DFT results

formula  space group  system  theory  result
beta-Ga₂O₃  C2/m  Cr-for-Ga substitution (CrGa), charge 0, spin 3/2, on the Ga site with 6 O at a mean 2.00 Å, about Cs symmetry, nucleus: Ga with 4 O at 1.83 to 1.87 Å, 3.34 Å from the atom with the most spin, mean of 2 alike  r2SCAN on HSE06 geometries  e²qQ/h for ⁶⁹Ga 15.1 MHz; Voronoi spin population of the atom 0.003 electrons
wurtzite GaN  P6₃mc  N self-interstitial neighboring a N self-interstitial (Nᵢ–Nᵢ), charge +1, spin 1/2, about C1 symmetry, nucleus: Ga with 4 N at 1.91 to 1.95 Å, 2.73 Å from the atom with the most spin  HSE06 hybrid DFT  e²qQ/h for ⁶⁹Ga 14.4 MHz; asymmetry parameter η 0.64; Voronoi spin population of the atom 0.013 electrons; s-orbital spin population in the atom's PAW sphere 0.004 electrons; local p-channel spin population (PAW-sphere projection) 0.009 electrons; N_d↑ − N_d↓ in the atom's PAW sphere 0.001 electrons